First-principles data

According to HSE06, AlGe2Sb [I-42d] (+0.8% biaxial strain in the (001) plane) has an atomic volume of 26.7 Å³ per atom.
According to r2SCAN+D3(BJ), ZrPtSSe₃ [No. 156] has an atomic volume of 22.9 Å³ per atom.
At the PBEsol level, Ta₂Nb₄Mo₃W₃ [No. 139] shows an atomic volume of 16.4 Å³ per atom.
According to r2SCAN, Cs₂SnCl₃Br [No. 107] has an atomic volume of 39.3 Å³ per atom.